Calculated properties

CoCu (10-11) (R-3m, no. 166), 6.4-Å-thick slab | HISS | computed VBM–CBM gap 0.00 eV